First-principles data

Task: estimate the LDA+U result for Sc2VPO8 (I-4m2).
Answer: effective mass of electrons 1.57 m_e